DFT results

Within HSE06 on r²SCAN geometries, Ta-doped β-Ga₂O₃ (C2/m, 8.33% of Ga sites substituted, 3.2×10²¹ cm⁻³) (periodically repeated neutral dopants, site with 6 O neighbors, r2SCAN lattice constants of the pristine host, no SOC) (remark: not checked against measurements) is found to have a calculated Eg (undoped host) of 4.151 eV. Within rev-vdW-DF2, the reaction Ru(hfac)2(CO)2* → Ru(hfac)2(CO)* + CO* on Ru(0001) (hfac: hexafluoroacetylacetonate) (remark: this method missed its lab check) is found to have an activation barrier relative to the adsorbed reactant of 0.33 eV and a transition-state energy referenced to the vapour-phase reactant of -3.02 eV. Within transition-state theory on r²SCAN+rVV10, the reaction Hf-O + NH3 → Hf-NH2 + H-O of one molecule with one Hf-O bond in amorphous HfO2 (at one 2.2 Å bond picked as typical, with the attacked Hf bonded to 6 O, and the leaving O to 4 Hf at angles of 99°, 102° and 105° to the bond) (remark: not checked against measurements; a learned potential made the glass; other bonds change too; may be several orders of magnitude too high; the search is unsure in glasses with a metal; includes the molecule's move from another atom, where it may react more easily; the attacked bond doesn't fully break; no tunnelling or back reaction) is found to have a log10 of the reaction rate constant k in s⁻¹ at 25 °C, starting from the molecular precursor state beside the bond of -36.9. Within transition-state theory on rev-vdW-DF2//r²SCAN+rVV10, the reaction [C6H5N]H* + MoCl5 → [C6H5N]MoCl4* + HCl at a full inhibitor layer of aniline (bound by aniline → C6H6N* + ½ H2; 2.6 per nm²) on clean Mo(110) surface (surface cell area 1.54 nm², p = 10 Pa) (remark: not checked against measurements; each molecule is taken to wait as the bound ion; the adsorbed precursor is ionized, so this holds only at about one per cell; with estimated vibrations) is found to have an activation energy for reaction out of the adsorbed state from the Arrhenius equation at 400 °C of 1.50 eV and a log10(k/s⁻¹) from the adsorbed state at 400 °C of 0.8. Within transition-state theory on r²SCAN+rVV10, the reaction HfCp(NMe2)3 → C11H22HfN3* + H* (by C-H scission; HfCp(NMe2)3 = (cyclopentadienyl)tris(dimethylamido)hafnium) at a full inhibitor layer of HCOOH (bound by HCOOH → CHO2* + ½ H2; 6.7 per nm²), less one molecule per cell, on bare Cu(111) (1.48 nm² cell, gas at 10 Pa) (remark: not checked against measurements; with estimated vibrations) is found to have an activation energy for reaction out of the adsorbed state from the Arrhenius equation at 250 °C of 0.37 eV, a log10 A (s⁻¹), reaction from the adsorbed state, 250 °C of 13.1, a log10(k/s⁻¹) from the adsorbed state at 250 °C of 9.5, a log10 of the back-reaction rate constant in s⁻¹ at 250 °C of 8.1 and a log10 of the reaction probability per impingement at T = 250 °C of -0.4. A Ga atom (neighbours O at 1.85, 1.90, 1.97 and 2.02 Å; H at 1.72 Å; nearest metal Ga at 2.88 Å; 1.72 Å from the defect) at interstitial H (charge -1; as H on metal; nearest metals Ga at 1.7 Å, In at 2.0 Å, In at 2.7 Å, Ga at 3.1 Å and Ga at 3.1 Å) in a-InGaZnO₄ (cooling rate 270 K/ps) was studied in HSE06 on r²SCAN geometries (remark: such values missed their lab check; a learned potential made the glass; usually not the lowest form at this charge), where its ⁷¹Ga quadrupolar coupling constant C_Q equals 6.3 MHz and its quadrupole asymmetry parameter η equals 0.65. Cᵢ diffusion in Ti₂N in P4₂/mnm, #136 (in its stable configuration C displaces N and occupies its site, along [001], where diffusion is fastest) was studied in PBEsol + harmonic transition-state theory on rescaled r²SCAN geometries and vibrations (remark: not checked against measurements; the lowest interstitial has a host atom off its site, which may take a high barrier to reach; in the undisturbed crystal it would dissolve less, bind to vacancies much more strongly and perhaps move faster; reaching this path from the most stable site may cost more), where its base-10 logarithm of the diffusivity D (m²/s) at 100 °C equals -18.6, its base-10 logarithm of the diffusivity D (m²/s) at 400 °C equals -13.6, its base-10 logarithm of the diffusivity D (m²/s) at 800 °C equals -11.3, its diffusion activation energy Q (from the slope of the Arrhenius plot at 400 °C) equals 0.84 eV and its log10 of the diffusion pre-exponential factor D0 (m²/s) at 400 °C equals -7.3. the second intermediate in the aqueous cleavage of the Ge-Ge bond of Ge(OH)3-GeH3 (a cluster model of germanium) by HF2⁻ (3 further explicit waters, etchant at 1 mol/L, associative path; at this point: with the bond broken and a new group on the center) was studied in B3LYP-D4/C-PCM, where its internuclear distance of the scissile Ge–Ge bond to the leaving group equals 4.408 Å, its interatomic distance between Ge and F in the new bond equals 1.760 Å and its angle between the newly bound group and the leaving group at the reaction center equals 110 °. HNEtMe adsorbed on α-cristobalite SiO2(101) with 2.4 OSiMe3 and 2.4 OH per nm² (coverage 0.61 per nm², intact) was studied in rev-vdW-DF2//r²SCAN+rVV10 (remark: not checked against measurements; distant slab atoms move, so it may depend on the cell's size; one of several forms of this termination), where its adsorption energy, defined as E(adsorbate/surface) − E(surface) − E(free adsorbate) equals -0.70 eV. Within a collision-limit estimate on CCSD(T)//PBE0-D3(BJ) with Lindemann falloff, the gas-phase reaction HBr → Br + H (remark: not checked against measurements) is found to have a log10 of the upper limit to the rate constant in s⁻¹ at 300 °C in 100 Pa of N₂ of -25.8. Within harmonic transition-state theory on RPBE//rev-vdW-DF2, the reaction Ni(tmeda)Cl2* + AlCl3* → Ni(tmeda)Cl* + AlCl4* on Al/Ni-terminated NiAl(110) (tmeda: tetramethylethylenediamine) (remark: the path may rise further; a lower minimum lies just before the saddle; only an estimate, as no saddle converged; further bonds break past the saddle) is found to have a log10(kf/s⁻¹) at 200 °C, per site at unit coverages of 3.0, a log10(kf/s⁻¹) at 300 °C, per site at unit coverages of 4.6 and a log10(kf/s⁻¹) at 400 °C, per site at unit coverages of 5.7. tetragonal (P42/nmc) Hf0.5Zr0.5O2 with Ca on 3.12% of the cation sites and compensating vacancies on 1.56% of the O sites (clamped to the polar phase's (111) plane at 0% biaxial strain, in its own lowest orientation, one quasi-random Zr16Hf15CaO63 cell) was studied in r²SCAN+rVV10 (remark: this method missed its lab check; functionals disagree widely), where its mean static relative permittivity at constant strain equals 56.9, its out-of-plane static permittivity at fixed strain, fourfold axis about 55° from the film normal equals 69.3, its lowest eigenvalue of the clamped static dielectric tensor equals 19.4, its intermediate principal low-frequency dielectric constant at constant strain, ionic plus electronic equals 59.2 and its highest principal static k value at fixed strain equals 92.0. polar orthorhombic (Pca21) ZrO₂ with Ca on 3.12% of the cation sites and Mo on 3.12% of the cation sites (unstressed, disorder represented by a single Zr₃₀CaMoO₆₄ quasirandom cell) was studied in DFT (LDA), where its mean static relative permittivity at constant strain equals 25.7, its κ along the long axis a (static, fixed strain) equals 22.2, its static dielectric constant along b at fixed strain equals 27.7 and its ε33^S (static, polar axis c) equals 27.1. Within LDA on r²SCAN+rVV10 geometries, La in place of Zr paired with a vacancy of O at the 180° domain wall on (010) in polar orthorhombic (Pca21) ZrO2 (with the tetragonal pattern kept and the polar layers in register, charge +1, defect at (0, 0, 0) and (-0.25, -0.25, -0.25) of the non-polar parent's cell, 3-fold O site, one defect per 54 Å² of wall, wall moving with oxygen staying in its cation tetrahedron) (remark: not checked against measurements) is found to have a domain-wall motion barrier without the defect, for the same wall area of 0.174 eV. The H_P defect in zinc-blende InP in F4̄3m, #216 (uncharged, H shifted off its lattice site, akin to an interstitial next to a vacancy, 1E20 defects per cm³) was studied in PBEsol (partly with r²SCAN force constants) + T-matrix and Boltzmann transport (remark: the same calculation in r2SCAN missed its lab check), where its lattice thermal conductivity (LTC) at T = 200 K equals 20.8 W/m·K, its lattice thermal conductivity (LTC) at T = 400 K equals 12.1 W/m·K and its lattice thermal conductivity (LTC) at T = 600 K equals 8.66 W/m·K. initially clean Pt(111) after adsorption of 5.0 Br atoms per nm² (surface unit cell of 0.80 nm²) was studied in r²SCAN+rVV10 (remark: r2SCAN+rVV10's magnetism here may be an artefact; this method missed its lab check on level shifts), where its φ equals 5.23 eV and its ΔWF vs. unmodified surface equals -0.56 eV. H₂Se on an otherwise clean Rh(111) surface (molecularly adsorbed at 1.01 per nm²) was studied in vdW-DF2 (remark: the same calculation in r2SCAN+rVV10 missed its lab check; at best metastable, as a reacted form is lower in r2SCAN+rVV10), where its adsorption energy, defined as E(adsorbate/surface) − E(surface) − E(free adsorbate) equals -0.75 eV. an unsupported 6-cation-layer ZrO₂ (001) slab cleaved from the tetragonal P42/nmc phase (hkl in the 3.6 × 3.6 × 5.2 Å cell setting, 2 H₂O/26 Å² adsorbed on each face) was studied in r²SCAN+rVV10 (remark: this method missed its lab check; the film left that phase as it relaxed, and what it became depends on the search), where its binding energy per adsorbed H₂O relative to the pristine film (negative for favorable binding) equals -1.487 eV. The band of the bend of SiH bonded to three Si (4 modes per cell) at the reacting site before the step SiH3Cl(g) → SiH3* + Cl* (at two bonded surface atoms (bare Si and bare Si)) on Si(110) surface with all other sites capped by H (1.3 nm² supercell) was studied in DFT-PBEsol (remark: not checked against measurements; rough, from few k-points), where its per-cell infrared absorption intensity summed over x and y in the surface plane equals 1100 km/mol. A nearest-neighbor As_Si–v_Si pair in 4H-SiC (4H polytype, charge -2, spin 1/2, on the quasi-cubic site of Si and the quasi-cubic site of Si, about C1 symmetry, nucleus: Si with 4 C at 1.83 to 1.90 Å, 1.83 Å from the atom with the most spin) was studied in DFT-HSE06 (remark: the isotropic part lacks core polarization), where its A_iso(²⁹Si) equals 34.0 MHz and its axial component b of the ²⁹Si hyperfine tensor (A∥ = a + 2b) equals 0.84 MHz. Within B2GP-PLYP-D3(BJ)//ωB97X-D3(BJ), the gas-phase ion-pair formation e⁻ + Sn(iPr)(NMe2)3 → Sn(NMe2)3⁻ + iPr⁺ + e⁻ (remark: not checked against measurements) is found to have a 0 K thermochemical threshold energy of 7.44 eV. Within HSE06 on r²SCAN geometries, an O atom (bonded to 3 In and 1 Zn at 2.00 to 2.41 Å) in amorphous In-Ga-Zn-O (In:Ga:Zn = 4:1:1) (defect-free quenched configuration #3) (remark: such values missed their lab check; a learned potential made the glass) is found to have a ¹⁷O C_Q of -1.00 MHz. Within HSE06 on r²SCAN geometries, a Zn atom (neighbours O at 1.89, 1.90 and 1.95 Å; H at 1.74 Å; nearest metal Zn at 2.70 Å; 1.74 Å from the defect) at interstitial H (charge 0; as H on metal; nearest metals Zn at 1.7 Å, Zn at 1.9 Å, In at 2.1 Å, In at 2.7 Å and Zn at 3.1 Å) in amorphous oxide of In and Zn in the atomic ratio 1:3 (remark: a learned potential made the glass; the structure isn't a minimum in HSE06; this form is never the stable one in HSE06) is found to have a s contribution to the local spin moment in the PAW sphere of -0.007 electrons, a p-orbital spin population in the atom's PAW sphere of 0.019 electrons and a l = 2 spin population in the atom's PAW augmentation sphere of 0.042 electrons. the reaction CH3CCHCCH* → CH3CCH* + CHC* on Si-terminated NiSi2(111) was studied in RPBE//rev-vdW-DF2, where its activation barrier relative to the adsorbed reactant equals 1.89 eV.